DFT results

When the reaction aniline → NHPh* + H* (by N-H scission, opening one of the surface's Si-O bonds) on (101) surface of α-cristobalite SiO₂ at a coverage of 4.9 NH₂ nm⁻² (1.63 nm² supercell, gas pressure 10 Pa) is calculated with transition-state theory on r2SCAN+rVV10 (remark: this method missed its lab check on sticking probabilities; the slab has a lower form; the surface is metastable, as it has a lower form; with estimated vibrations), the log10 A (s⁻¹), reaction from the adsorbed state, 250 °C is 11.7 and the log k (base 10, k in s⁻¹) for the surface reaction from the adsorbed state at 250 °C is -8.4.

When the reaction HfCl4 → HfCl3* + Cl* at a full inhibitor layer of ethanol (bound by EtOH → C2H5O* + ½ H2; 5.9 per nm²) on clean Mo(110) (1.54 nm² supercell, gas pressure 10 Pa) is calculated with transition-state theory on r2SCAN+rVV10 (remark: not checked against measurements; a higher saddle may lie on the way; from a constrained structure, not a true saddle; includes a rearrangement of the surface; the inhibitors move aside, over an unknown barrier; the top may be a constrained point on the way into the layer; with estimated vibrations), the log10 A (s⁻¹), reaction from the adsorbed state, 250 °C is 12.1 and the log k (base 10, k in s⁻¹) for the surface reaction from the adsorbed state at 250 °C is 4.2.

When the reaction Hf(NEtMe)4 → Hf(NEtMe)3* + NEtMe* (Hf(NEtMe)4 = tetrakis(ethylmethylamido)hafnium) at a full inhibitor layer of butylphosphonic acid (bound by BuPO3H2 → PC4H10O3* + ½ H2; 5.7 per nm²) on clean Ru(0001) (1.57 nm² supercell, gas pressure 10 Pa) is calculated with transition-state theory on r2SCAN+rVV10 (remark: not checked against measurements; a surface atom is drawn up, over an unknown barrier; from a constrained structure, not a true saddle; the reference layer relaxed to a lower form; the top may be a constrained point on the way into the layer; with estimated vibrations), the log10 A (s⁻¹), reaction from the adsorbed state, 250 °C is 9.7 and the log k (base 10, k in s⁻¹) for the surface reaction from the adsorbed state at 250 °C is -59.8.

When the reaction GeCl4 → GeCl3* + Cl* (opening one of the surface's Si-Si bonds) on H-passivated Si(100)-2×1 with each dimer atom bonded to one H (1.18 nm² supercell, gas pressure 10 Pa) is calculated with transition-state theory on r2SCAN+rVV10 (remark: this method missed its lab check on sticking probabilities; from a constrained structure, not a true saddle; with estimated vibrations), the log10 A (s⁻¹), reaction from the adsorbed state, 250 °C is 12.5 and the log k (base 10, k in s⁻¹) for the surface reaction from the adsorbed state at 250 °C is -3.4.

We ran transition-state theory on r2SCAN+rVV10 on the reaction ZnEt2 → ZnEt* + Et* (ZnEt2 = diethylzinc) on bare TiN(100) slab (1.16 nm² supercell, gas pressure 10 Pa) (remark: this method missed its lab check on sticking probabilities; with estimated vibrations) and found that its log10 A (s⁻¹), reaction from the adsorbed state, 250 °C is 13.6 and its log k (base 10, k in s⁻¹) for the surface reaction from the adsorbed state at 250 °C is 0.9.

When the reaction N-H* + Hf(NMe2)4 → N-Hf(NMe2)3* + HNMe2 (Hf(NMe2)4 = tetrakis(dimethylamido)hafnium) at a full inhibitor layer of benzotriazole (bound by benzotriazole + NH2* → C6H4N3* + NH3; 3.4 per nm²) on a-Si₃N₄ with an areal density of 4.3 per nm² for NH₂ and 4.3 per nm² for NH (1.16 nm² supercell, gas pressure 10 Pa) is calculated with transition-state theory on r2SCAN+rVV10 (remark: not checked against measurements; from a constrained structure, not a true saddle; its edge-sharing tetrahedra may be unusually reactive; one patch of a glass that a learned potential made; the slab has a lower form; with estimated vibrations), the log10 A (s⁻¹), reaction from the adsorbed state, 250 °C is 8.6 and the log k (base 10, k in s⁻¹) for the surface reaction from the adsorbed state at 250 °C is -29.6.

We ran transition-state theory on r2SCAN+rVV10 on the reaction [C6H6N]* + TiCl4 → Cl* + [C6H6N]TiCl3 at a full inhibitor layer of aniline (bound by aniline + OH* → C6H6N* + H2O; 2.7 per nm²) on amorphous TiO₂ with 4.1 OH/nm² (1.46 nm² supercell, gas pressure 10 Pa) (remark: not checked against measurements; a lower path may exist; from a constrained structure, not a true saddle; one patch of a glass that a learned potential made; the products lie above the transition state; the top may be a constrained point on the way into the layer; with estimated vibrations) and found that its log10 A (s⁻¹), reaction from the adsorbed state, 250 °C is 12.2 and its log k (base 10, k in s⁻¹) for the surface reaction from the adsorbed state at 250 °C is -0.8.

When the reaction O-[C5H13O2Si]* + Hf(MeCp)2Me(OMe) → O-Hf(MeCp)2(OMe)* + [C5H13O2Si]Me* (Hf(MeCp)2Me(OMe) = methoxo(methyl)bis(methylcyclopentadienyl)hafnium) at a full inhibitor layer of trimethoxy(propyl)silane (bound by Si(nPr)(OMe)3 + H* → SiC5H13O2* + CH4O; 2.5 per nm²), less one molecule per cell, on amorphous HfO₂ with 6.7 OH/nm² (1.19 nm² supercell, gas pressure 10 Pa) is calculated with transition-state theory on r2SCAN+rVV10 (remark: not checked against measurements; a spectator ligand has slipped on or left its metal; an unconfirmed saddle; one patch of a glass that a learned potential made; with estimated vibrations), the log10 A (s⁻¹), reaction from the adsorbed state, 250 °C is 10.8 and the log k (base 10, k in s⁻¹) for the surface reaction from the adsorbed state at 250 °C is -9.5.

When the reaction [C5H7O2]* + MoO2Cl2 → Cl* + [C5H7O2]MoO2Cl* at a full inhibitor layer of acetylacetone (enol) (bound by Hacac + OH* → C5H7O2* + H2O; 3.0 per nm²), less one molecule per cell, on hydroxylated monoclinic ZrO2(-111), with 4.5 bridging OH per nm² (1.33 nm² cell, gas at 10 Pa) is calculated with transition-state theory on r2SCAN+rVV10 (remark: not checked against measurements; the reference layer relaxed to a lower form; with estimated vibrations), the log10 A (s⁻¹), reaction from the adsorbed state, 400 °C is 13.2 and the log k (base 10, k in s⁻¹) for the surface reaction from the adsorbed state at 400 °C is 4.3.

When the reaction [C5H7O2]* + MoOCl4 → Cl* + [C5H7O2]MoOCl3* at a full inhibitor layer of acetylacetone (enol) (bound by Hacac + OH* → C5H7O2* + H2O; 3.6 per nm²) on amorphous Al2O3 with 7.2 OH per nm² (1.11 nm² cell, gas at 10 Pa) is calculated with transition-state theory on r2SCAN+rVV10 (remark: not checked against measurements; a higher saddle may lie on the way; an unconfirmed saddle; one patch of a glass that a learned potential made; the adsorbed precursor is ionized, so this holds only at about one per cell; the slab has a lower form; with estimated vibrations), the log10 A (s⁻¹), reaction from the adsorbed state, 400 °C is 12.3 and the log k (base 10, k in s⁻¹) for the surface reaction from the adsorbed state at 400 °C is -10.8.

When the reaction Ru(tmm)(CO)3 → Ru(tmm)(CO)2* + CO* (Ru(tmm)(CO)3 = tricarbonyl(trimethylenemethane)ruthenium) at a full inhibitor layer of aniline (bound by aniline → C6H6N* + ½ H2; 5.4 per nm²), less one molecule per cell, on clean Cu(111) (1.48 nm² supercell, gas pressure 10 Pa) is calculated with transition-state theory on r2SCAN+rVV10 (remark: not checked against measurements; a surface atom is drawn up, over an unknown barrier; from a constrained structure, not a true saddle; with estimated vibrations), the log10 A (s⁻¹), reaction from the adsorbed state, 250 °C is 13.0 and the log k (base 10, k in s⁻¹) for the surface reaction from the adsorbed state at 250 °C is -18.9.

We ran transition-state theory on r2SCAN+rVV10 on the reaction butanal → butanal* (bound by its C and its O) on a-MoO₃ with 4.1 OH/nm² (Mo native oxide model) (1.46 nm² supercell, gas pressure 10 Pa) (remark: this method missed its lab check on sticking probabilities; a lower path may exist; one patch of a glass that a learned potential made; with estimated vibrations) and found that its log10 A (s⁻¹), reaction from the adsorbed state, 250 °C is 11.8 and its log k (base 10, k in s⁻¹) for the surface reaction from the adsorbed state at 250 °C is 0.3.

We ran transition-state theory on r2SCAN+rVV10 on the reaction Hf(MeCp)2Me(OMe) → Hf(MeCp)2(OMe)* + Me* (Hf(MeCp)2Me(OMe) = methoxo(methyl)bis(methylcyclopentadienyl)hafnium) at a full inhibitor layer of acetic acid (bound by AcOH → C2H3O2* + ½ H2; 7.4 per nm²), less one molecule per cell, on clean W(110) (1.48 nm² supercell, gas pressure 10 Pa) (remark: not checked against measurements; from a constrained structure, not a true saddle; the inhibitors move aside, over an unknown barrier; with estimated vibrations) and found that its log10 A (s⁻¹), reaction from the adsorbed state, 250 °C is 9.7 and its log k (base 10, k in s⁻¹) for the surface reaction from the adsorbed state at 250 °C is -26.9.

When the reaction O-H* + HfCl4 → O-HfCl3* + HCl at a full inhibitor layer of (dimethylamino)trimethylsilane (bound by SiMe3(NMe2) + H* → SiC3H9* + C2H7N; 3.9 per nm²) on amorphous Ta₂O₅ with 4.7 OH/nm² (1.27 nm² supercell, gas pressure 10 Pa) is calculated with transition-state theory on r2SCAN+rVV10 (remark: not checked against measurements; a higher saddle may lie on the way; an unconfirmed saddle; one patch of a glass that a learned potential made; the slab has a lower form; with estimated vibrations), the log10 A (s⁻¹), reaction from the adsorbed state, 250 °C is 12.1 and the log k (base 10, k in s⁻¹) for the surface reaction from the adsorbed state at 250 °C is -14.3.